Relaxed structures from a DFT study of the gas-phase ligand exchange NiHCl + SiH4 → NiH2 + SiH3Cl

They can include metastable forms and fragments. Learned potentials proposed many of the starting structures.

The reactants' complex (1 Cl, 5 H, 1 Ni and 1 Si atoms, triplet), relaxed in ωB97X-D3(BJ):
8
pbc="F F F"
Ni -0.096 -0.194 -1.356
Cl -1.793 -1.102 -2.296
H 1.288 0.456 -1.428
Si 0.153 0.188 1.06
H 1.416 0.833 1.455
H -0.738 -0.11 2.202
H -0.623 1.032 0.065
H 0.392 -1.103 0.299
